PBEsol ΔSCF on r²SCAN+rVV10 geometries run on α-cristobalite SiO2(101) with 4.9 single silanols per nm², N atom (in C2H7GaN; bonded to 2 H and Ga; accepting an H bond from O) of the adsorbed product of the step O-GaEt2* + NH3 → O-GaEt(NH2)* + C2H6 (earlier: GaEt3 binds at O-H and loses Et as C2H6), coverage 0.61 per nm² (remark: not checked against measurements; the product may have lower forms) finished: N 1s XPS peak shift in binding energy, referenced to N with 3 bonded H neighbours in NH₃ vapour = -1.10 eV